Calculated properties

platinum titanium oxide (Pt₂TiO₆) (P2₁2₁2) / Boltzmann equation in r2SCAN+U / κC/(κP + κC) at T = 300 K (r2SCAN+U phonon BTE): 1.99 % / κ_lat anisotropy ratio (max/min) at 300 K from BTE calculations using r2SCAN with a Hubbard U correction: 1.10 / lowest directional κL at 300 K (r2SCAN+U, phonon BTE): 17.59 W m⁻¹ K⁻¹ / mean fractional linewidth ⟨Γ/ω⟩ at T = 300 K from the r2SCAN+U phonon Boltzmann equation: 1.03 % / orientation-averaged phonon thermal conductivity at T = 300 K from r²SCAN+U Boltzmann transport calculations: 18.78 W m⁻¹ K⁻¹